DFT results

- 8-cation-layer free-standing R3 HfO2(111) slab, indexed on a 5.1 × 5.1 × 5.1 Å cell, bare, faces named by its polarization as cut: r2SCAN+rVV10 (remark: not checked against measurements; the film left that phase as it relaxed, and what it became depends on the search) spacing between cation layers 7 and 8 (counted from the polarization's positive face) 2.974 Å
- XeF2 over fluorinated β-Ga2O3(010) bearing F at 2.9 nm⁻² in terminal and 8.7 nm⁻² in bridging sites, coverage 0.73 per nm², intact: r2SCAN+rVV10 (remark: the surface is metastable, as it has a lower form) net Bader charge on the adsorbate 0.10 e, vacuum level shift on adsorption -0.61 eV
- indium gallium zinc oxide InGaZnO4 (P2/m), zinc on the gallium site complexed with aluminum substituting for gallium, Ga and Zn ordered in rows, charge 0, spin 1/2, about Cs symmetry, nucleus: Zn with 4 O at 1.94 to 1.99 Å, part of the defect, 2.54 Å from the atom with the most spin: DD-PBE0 on HSE06 geometries quadrupole coupling eQVzz/h of ⁶⁷Zn 7.55 MHz, net spin on the atom (in its Voronoi cell) 0.006 electrons
- H-covered 4H-SiC(000-1), reaction H(g) + H* → H2(g) (abstraction by a radical) at a surface C atom, 0.98 nm² cell: r2SCAN+rVV10 zero-point correction to the activation barrier (from the adsorbed state) -0.06 eV, zero-point correction to the transition-state energy (relative to the separated reactants) -0.05 eV, zero-point correction to the adsorption energy before reaction 0.01 eV, zero-point correction to the reaction energy (from the separated reactants to the separated products) -0.02 eV
- Cu native-oxide surrogate, Cu2O(100) with 5.6 bridging OH per square nanometer, reaction O-H* + Mo(cht)(CO)3 → O-Mo(CO)3(cht·H)* (Mo(cht)(CO)3 = tricarbonyl(cycloheptatriene)molybdenum), 1.43 nm² cell: optB88-vdW//r2SCAN+rVV10 (remark: not checked against measurements) reaction energy (from the separated reactants to the adsorbed products) -0.63 eV
- ruthenium interstitial in amorphous LaAlO3, charge 0, mean over cells: HSE06 on r2SCAN geometries (remark: not checked against measurements; a learned potential made the glass) barrier to migrate 10 Å from its lowest site 2.32 eV
- gas-phase ion-pair formation e⁻ + Rh(hfac)(C2H4)2 → Rh(hfac)(C2H4)⁻ + C2H4⁺ + e⁻, hfac: hexafluoroacetylacetonato: PBE0-D3(BJ)//ωB97X-D3(BJ) (remark: not checked against measurements) thermochemical threshold energy at 0 K 10.14 eV
- clean Si(001)-2×1, reaction Si3H8(g) → Si3H7* + H* (dissociative adsorption) at the two atoms of one dimer (bare Si and bare Si), 2.36 nm² cell: r2SCAN+rVV10 length of the new Si-Si bond in the product 2.34 Å, length of the new H-Si bond in the product 1.49 Å
- Al(110) surface carrying 6.7 adsorbed chlorine atoms per nm², with no termination before adsorption, reaction HCl(g) → Cl(surface) + 1/2 H2(g), 0.90 nm² cell: RPBE//r2SCAN+rVV10 (remark: r2SCAN+rVV10 missed its lab check) mean reaction energy (from zero up to this coverage) -1.10 eV
- amorphous Al2O3 with 7.2 OH/nm², reaction C3H4F3S* + H* → CF3C2H4SH at a full inhibitor layer of CF3C2H4SH (bound by CF3C2H4SH + OH* → C3H4SF3* + H2O; 2.7 per nm²), 1.11 nm² cell: HSE06-D3(BJ)//r2SCAN+rVV10 (remark: r2SCAN+rVV10 missed its lab check on layers' densities and losses; one patch of a glass that a learned potential made; the slab has a lower form) activation barrier 0.29 eV, reaction energy (to the adsorbed products) 0.24 eV, reaction energy (to the separated products) 1.15 eV, desorption energy of the gaseous product 0.90 eV
- C-type Y2O3, nitrogen substituting for oxygen complexed with fluorine substituting for oxygen, in its lowest form at each charge: hybrid DFT (HSE06) (remark: not checked against measurements) lowest principal value of the elastic dipole (positive if it expands the crystal) (charge 0) 2.4 eV, middle principal value of the elastic dipole (positive if it expands the crystal) (charge 0) 3.4 eV, highest principal value of the elastic dipole (positive if it expands the crystal) (charge 0) 5.4 eV
- clean Mo(110) surface, tricarbonyl(cycloheptatriene)molybdenum adsorbed on a full inhibitor layer of ethanol (bound by EtOH → C2H5O* + ½ H2; 5.9 per nm²), less one molecule per cell,, 1.54 nm² cell: r2SCAN+rVV10 (remark: it binds more strongly between the inhibitors; the reference layer relaxed to a lower form) shortest distance from the molecule's O to an inhibitor's H 2.54 Å, height of the precursor's Mo above the undisturbed layer's top heavy atom 3.3 Å, net Bader charge of the adsorbed molecule -0.33 e
- Si4O5N2/Si(001), Si dangling bond (backed by three Si, a centre of the Pb family) near the interface, 0.9 Å into the Si from interface 1, total charge 0, reaction: Si-H → bare Si + H in a nearby bond: RPBE + transition-state theory with a kT/h prefactor (remark: one path at one site in one model; the same calculation in HSE06 missed its lab check) log10 of the zero-point-corrected forward rate per second (at 125 °C) -15.8, log10 of the zero-point-corrected forward rate per second (at 400 °C) -3.8, log10 of the zero-point-corrected reverse rate per second (at 125 °C) 7.6, log10 of the zero-point-corrected reverse rate per second (at 400 °C) 10.0
- O-precovered Ru(0001) (0.25 ML, hcp sites, 2×2), Ru atom (in C8H10O2Ru; bonded to 6 C, and to 2 Ru of the surface) of the adsorbed product of the step Ru(dmbd)(CO)3 → Ru(dmbd)(CO)2* + CO* (dmbd = 2,3-dimethylbutadiene), coverage 0.99 per nm²: RPBE ΔSCF on r2SCAN+rVV10 geometries (remark: its lab check passed, but had no case like this; the product may have lower forms; less sure for a transition metal in a compound) core-level Ru 3d5/2 binding energy (from the Fermi level, calibrated to one measured line) 280.06 eV, core-level Ru 3d5/2 binding-energy shift (relative to the substrate's own line) 0.06 eV
- the reaction CCCC* → 2 C2* on Si-terminated NiSi2(111): optB88-vdW//rev-vdW-DF2 (remark: not checked against measurements; the surface itself rearranges) reaction energy (each species adsorbed separately) 0.28 eV
- product complex of the gas-phase reaction Si(CH3)3(OCH3) + Si(OH)2(OSiH3)2 → Si(CH3)3(OSi(OH)(OSiH3)2) + CH3OH, singlet; second reactant: a molecular model of a geminal silanol; surface modeled: silica: ωB97X-D3(BJ) entropy at 298 K and 1 bar relative to the separated reactants -183.5 J/(mol K), total Hirshfeld charge on the first reactant's atoms 0.13 e